Simulation summary

Tb2InGe2 (P4/mbm) by r²SCAN => relative width of the superconducting gap distribution on the Fermi surface (r2SCAN functional) 66 %, clean-limit coherence length (r2SCAN) 257 nm, clean-limit London penetration depth (r2SCAN) 69 nm, r2SCAN-calculated λ × mean-squared phonon energy 117 meV², r2SCAN logarithmically averaged phonon energy ħω_log 11.3 meV
Ta2V3Ge (Cmcm) by r²SCAN => relative width of the superconducting gap distribution on the Fermi surface (r2SCAN functional) 28 %, clean-limit coherence length (r2SCAN) 27 nm, clean-limit London penetration depth (r2SCAN) 85 nm, r2SCAN-calculated λ × mean-squared phonon energy 375 meV², r2SCAN logarithmically averaged phonon energy ħω_log 18.8 meV
Nb2RuB2 (P4/mnc) by r²SCAN => relative width of the superconducting gap distribution on the Fermi surface (r2SCAN functional) 35 %, superconducting coherence length in the clean limit 62 nm, clean-limit London penetration depth (r2SCAN) 80 nm, r2SCAN-calculated λ × mean-squared phonon energy 602 meV², r2SCAN logarithmically averaged phonon energy ħω_log 24.7 meV
Ti4NbCN4 (P63mc) by r²SCAN => relative width of the superconducting gap distribution on the Fermi surface (r2SCAN functional) 41 %, clean-limit coherence length (r2SCAN) 18 nm, clean-limit London penetration depth (r2SCAN) 69 nm, r2SCAN-calculated λ × mean-squared phonon energy 1377 meV², r2SCAN logarithmically averaged phonon energy ħω_log 33.0 meV
Zr6TiN6H2 (R3m) by r²SCAN => relative width of the superconducting gap distribution on the Fermi surface (r2SCAN functional) 53 %, clean-limit coherence length (r2SCAN) 92 nm, λL (clean limit) 50 nm, r2SCAN-calculated λ × mean-squared phonon energy 1100 meV², r2SCAN logarithmically averaged phonon energy ħω_log 30.4 meV